Computed values

monoclinic Sr₂Li₂CuAgO₄ (No. 5); PBEsol+D3(BJ) (remark: doubtful: it includes the strain energy of another functional's geometry); energy relative to the composition-weighted average of SrLiCuO₂ and SrLiAgO₂ in their P4̄m2 forms -15.10 meV/atom